Computed values

ordered In0.5Ga0.5S0.5Se0.5 (R3m) (-0.8% biaxial strain in the (0001) plane) was studied in PBE+D3, where its E_strain equals 1.043 meV per atom and its average in-plane stress (σ_xx + σ_yy)/2 (tensile > 0) equals -0.820 GPa. In5AlN6 (Cm) (+0.75% uniaxial strain along [100]) was studied in PBEsol, where its E_strain equals 0.381 meV per atom and its applied uniaxial stress (σ > 0 for tension) equals 1.230 GPa. Within PET-MAD-S 1.6 (machine-learned potential), KNbO3 (Pm-3m) (-1.2% uniaxial strain along [111]) is found to have an E_strain of 1.310 meV per atom and an applied uniaxial stress (σ > 0 for tension) of -2.704 GPa. A sheet of GaSe (-0.8% biaxial strain in its plane) was studied in PBE, where its E_strain equals 1.115 meV per atom and its mean normal membrane stress (tension positive) equals -0.721 N/m. ordered NbAs0.25P0.75 (Cm) (+1.6% biaxial strain in the (100) plane, other dimensions held) was studied in PBE, where its E_strain equals 11.03 meV per atom and its average in-plane stress (σ_xx + σ_yy)/2 (tensile > 0) equals 6.821 GPa. Within AM05, rock-salt GeSe (Fm-3m) (+1.5% biaxial strain in the (001) plane) is found to have an E_strain of 5.286 meV per atom and an average in-plane stress (σ_xx + σ_yy)/2 (tensile > 0) of 2.568 GPa. Cd6S3Se2Te (Cm) (+1.6% uniaxial strain along [010], other dimensions held) was studied in PBEsol, where its E_strain equals 1.288 meV per atom and its applied uniaxial stress (σ > 0 for tension) equals 1.198 GPa. Ta4C3N (Fmm2) (+1.12% shear strain between [100] and [010]) was studied in PBE (remark: doubtful: it includes the strain energy of another functional's geometry), where its E_strain equals 0.635 meV per atom.